compound & space group & method & result \\
\hline
KTl$_{2}$AsCl$_{6}$ & No. 148 & r2SCAN+rVV10 & K 3p electron count per atom (filled states) 6.0; DOS-weighted average of E − E$_{VBM}$ over occupied K 3p states -12.07 eV; Tl 6s electron count per atom (filled states) 2.0; DOS-weighted average of E − E$_{VBM}$ over occupied Tl 6s states -3.18 eV; Tl 6p electron count per atom (filled states) 0.7; As 4s electron count per atom (filled states) 2.0 \\
C$_{10}$H$_{13}$NO$_{6}$ & No. 1 & r2SCAN+rVV10 & mean Bader effective charge Q$_{B}$ of C 0.47 e; mean Bader effective charge Q$_{B}$ of H 0.30 e; mean Bader effective charge Q$_{B}$ of O -1.23 e; mean Bader effective charge Q$_{B}$ of N -1.20 e \\
YSc$_{2}$In & No. 123 & r2SCAN & unscreened intraband plasma energy 2.69 eV; lowest bare plasma energy over all polarisations 2.46 eV; lowest plasmon energy ħω_pl 12.93 eV; negative of the ratio of the real to the imaginary part of the permittivity at 633 nm 0.49; α$_{s}$ (opaque sample) 44 %; fraction of daylight transmitted by a 10-nm-thick film 38 % \\
ordered Cs$_{2}$Cd$_{0.5}$Zn$_{0.5}$Pb & No. 12 & r2SCAN & d$_{NN}$(Zn–Pb) 2.67 angstrom; d$_{NN}$(Cd–Pb) 2.82 angstrom; d$_{NN}$(Cs–Cd) 3.98 angstrom \\